Computed values

- Sr3VO5 (space group I-42d): r2SCAN+U density 5.09 g/cm³, energy above competing phases 16 meV/atom